DFT results

orthorhombic Zn4PbSiTeO10 in Pnma, #62
functional: r²SCAN
stiffness matrix element C11: 216 GPa
stiffness matrix element C12: 75.9 GPa
stiffness matrix element C13: 80.4 GPa
stiffness matrix element C22: 175 GPa
stiffness matrix element C23: 81.9 GPa
stiffness matrix element C33: 183 GPa

orthorhombic Rb3GaPb4 intermetallic in Pmmn, #59
functional: r²SCAN
formation enthalpy: -0.3 eV per atom

cubic cesium potassium plutonium bromide Cs2KPuBr6 in Fm-3m, #225
functional: r²SCAN+U
formation enthalpy: -2.0 eV per atom

hexagonal scandium iron boride ScFe3B2 in P6/mmm, #191
functional: r²SCAN
n(Sc 3d) per atom summed over filled states: 1.9
scandium 3d band centre (filled states only, Fermi level at zero): -2.35 eV
n(Fe 3d) per atom summed over filled states: 6.8
iron 3d band centre (filled states only, Fermi level at zero): -2.82 eV
n(B 2p) per atom summed over filled states: 2.7
boron 2p band centre (filled states only, Fermi level at zero): -3.97 eV

monoclinic C8H7NO3 in Pc, #7
functional: r²SCAN+rVV10
n(N 2p) per atom summed over filled states: 3.8
occupied N 2p band centre relative to the VBM: -6.06 eV

tetragonal yttrium scandium aluminum nitride Y2ScAlN in P4/mmm, #123
functional: r²SCAN
main component V_zz of the EFG tensor at Y: -13.7 ×10²¹ V/m²
η_Q(Y): 0.02
main component V_zz of the EFG tensor at Sc: -9.33 ×10²¹ V/m²
η_Q(Sc): 0.00
size of the Sc NMR quadrupolar coupling C_Q: 49.6 MHz
highest ν_NQR(Sc): 10.6 MHz

La4Sn2N in I4/mmm
functional: r²SCAN
ε″ (interband, 0.5 eV): 22
ε″ (interband, 0.75 eV): 16
ε″ (interband, 1 eV): 16
ε″ (interband, 1.25 eV): 16
ε″ (interband, 1.5 eV): 15
ε″ (interband, 2 eV): 12

cubic MgZn4In intermetallic in F-43m, #216
functional: r²SCAN
Re(ε) at 633 nm: -43
imaginary part of the dielectric constant at a wavelength of 633 nm: 15

cubic La2Y2Au3 intermetallic in I2_13, #199
functional: r²SCAN
V/N: 27 Å³ per atom

tetragonal Pd15GaBi4 intermetallic in P4/mmm, #123
functional: r²SCAN
V/N: 17 Å³ per atom

monoclinic Mn2FePd8 intermetallic in C2/m, #12
functional: r²SCAN
net spin moment: 0.0 μB per atom

K2NaMnO4 in Fddd
functional: r²SCAN+U
m_e* (DOS): 15 m_e
electron effective density of states (Nc) at room temperature: 1.5e+21 per cm³
energy distance to the next-lowest conduction band with the same spin orientation: 0.00 eV
hole effective mass m_h*: 18 m_e
hole density-of-states effective mass: 15 m_e
hole effective density of states (Nv) at room temperature: 1.4e+21 per cm³

cubic NiSr2TeO6 in Fm-3m, #225
functional: r²SCAN+U
logarithmic volume derivative of the magnetic moment: 0.03
modulus of hydrostatic compression: 146 GPa

monoclinic titanium iridium oxide TiIrO4 in Pc, #7
functional: r²SCAN
average Bader volume of Ti: 6.9 Å3
average Bader volume of Ir: 12.1 Å3
average Bader volume of O: 11.2 Å3

monoclinic Fe3OF5 in C2/m, #12
functional: r²SCAN+U
formation energy relative to the convex hull: 14 meV per atom
volumetric mass density: 4.37 g/cm3

orthorhombic Pu2O2Cl5 in Cmmm, #65
functional: r²SCAN+U
formation enthalpy: -2.3 eV per atom

tetragonal zirconium rhodium silicide Zr4RhSi in I422, #97
functional: r²SCAN
shear modulus G: 36.8 GPa
Young modulus: 101 GPa
Poisson's ratio ν: 0.37
volumetric mass density: 7.04 g/cm3
modulus of hydrostatic compression: 132 GPa
universal anisotropy factor A_U: 0.53

monoclinic francium thallium bromide FrTl5Br6 in C2/m, #12
functional: r²SCAN+rVV10
VB1–VB2 splitting: 0.26 eV

orthorhombic BaAg7Al5 intermetallic in Imm2, #44
functional: r²SCAN
shortest Al–Al bond length: 2.68 angstrom
Ag–Al nearest-neighbor distance: 2.72 angstrom
Ba–Ag nearest-neighbor distance: 3.23 angstrom

hexagonal lithium thallium molybdenum oxide LiTl3Mo2O8 in P6_3mc, #186
functional: r²SCAN
electron effective mass m*: 5.00 m_e

triclinic lithium niobium oxide Li8Nb2O9 in P-1, #2
functional: r²SCAN shifted to the HSE06 gap
long-wavelength limit of the optical refractive index n_∞: 1.93
ε_∞: 3.71
index of refraction at 589 nm: 1.97
long-wavelength birefringence: 0.030
optical anisotropy Δn (589 nm): 0.035
V_d: 32

triclinic C2H12F6N6Zr in P-1, #2
functional: r²SCAN+rVV10
formation enthalpy: -1.3 eV per atom

Sc8Sb3PTe4 in R-3m
functional: r²SCAN
lightness in the CIE L*a*b* color space: 65
CIELAB a* (+ red, − green): 2
b*: 0.00
metric chroma C*_ab: 2

Gd2LuSbO7 in Imma
functional: r²SCAN
V/N: 13 Å³ per atom

orthorhombic YAl intermetallic in Pbcm, #57
functional: r²SCAN
average Bader volume of Y: 18.5 Å3
average Bader volume of Al: 28.6 Å3

K3ReO4 in I-42m
functional: r²SCAN with spin–orbit coupling
r2SCAN E_g w/ SOC: 2.40 eV

monoclinic Zr2IrAl intermetallic in P2_1/m, #11
functional: r²SCAN
density of states at the Fermi level with spin-orbit coupling: 0.73 per eV per atom
atomisation energy per atom including spin-orbit effects: 6.05 eV per atom

TlFe2AuCl8 in P-1
functional: HSE06
calculated energy gap: 2.9 eV

rhombohedral LaNiIr2 intermetallic in R-3m, #166
functional: r²SCAN
shear modulus G: 64.9 GPa
Young modulus: 174 GPa
Poisson's ratio ν: 0.34
volumetric mass density: 13.9 g/cm3
modulus of hydrostatic compression: 184 GPa
universal anisotropy factor A_U: 0.21

triclinic C3H9IN6O in P-1, #2
functional: r²SCAN+rVV10
effective mass of holes at an angle of 6° to [11−1]: 16 m_e
m* of holes at 26° from the a-axis: 49 m_e

CaMgPd2Al2 in P-3m1
functional: r²SCAN
reflectivity for light of wavelength 450 nm: 31 %
reflectivity for light of wavelength 550 nm: 78 %
reflectivity for light of wavelength 633 nm: 81 %
reflectivity for light of wavelength 650 nm: 80 %

orthorhombic C2H6AlCl3Se in Pbcm, #57
functional: r²SCAN+rVV10 shifted to the HSE06 gap
long-wavelength limit of the optical refractive index n_∞: 1.69
ε_∞: 2.84
index of refraction at 589 nm: 1.71
long-wavelength birefringence: 0.049
optical anisotropy Δn (589 nm): 0.050
V_d: 44